DFT results

Crystal, Case, Theory, Remark, Result
"amorphous mixed oxide of indium, gallium and zinc in the atomic proportions 4:2:3", "O atom (bonded to 4 In; 3.86 Å from the defect) at interstitial H (charge -1; as a hydroxyl; nearest metals Zn at 2.5 Å, In at 2.5 Å, In at 2.5 Å, In at 2.7 Å and Zn at 2.9 Å)", r²SCAN, "such values missed their lab check; a learned potential made the glass; it may ionize in a larger cell; metals trap two of the electrons, and in HSE06 such forms are almost never as stable as charge +1", quadrupole coupling C_Q of ¹⁷O -2.80 MHz; field-gradient asymmetry η 0.32
(110) surface of silicon with every outermost atom terminated by a single hydrogen atom, "etch step (*Si)(*SiH)2SiCl + H2O(g) → (*Si)(*SiH)SiCl(OH) + *SiH2 (H2O breaking the Si-Si chain bond), 1.25 nm² surface cell", transition-state theory on HSE06-D3(BJ)//r2SCAN+rVV10, r2SCAN+rVV10 missed its lab check on barriers, "log10 of the rate of crossing the barrier in s⁻¹ (from the gas at 1 Torr, per free site, 25 °C) -37.1; log10 of the rate of crossing the barrier in s⁻¹ (from the gas at 1 Torr, per free site, 250 °C) -20.1; log10 of the rate of crossing the barrier in s⁻¹ (from the gas at 1 Torr, per free site, 600 °C) -10.9; log10 of the rate constant of crossing the barrier in s⁻¹ (from the adsorbed state, 25 °C) -31.3; log10 of the rate constant of crossing the barrier in s⁻¹ (from the adsorbed state, 250 °C) -13.5"
wurtzite AlN with Hf on 18.8% of the cation sites and compensating vacancies on 6.25% of the cation sites, "stress-free, one quasi-random Al36Hf9N48 cell, uniform polarization reversal through the layered hexagonal structure", LDA, the same calculation in r2SCAN+rVV10 missed its lab check; real films switch at far lower fields, intrinsic coercive field from the path's steepest slope (forward) 9.9 MV/cm; intrinsic coercive field from the path's steepest slope (backward) 11.3 MV/cm
I in place of one W atom 3.1 Å below the W(100) surface, -, rev-vdW-DF2, -, height of I above the clean surface's top atoms -3.12 Å; displacement of I from the lattice site 0.04 Å; distance from I to the nearest W 2.75 Å; Bader charge of I -0.41 e; largest displacement of a host atom 0.17 Å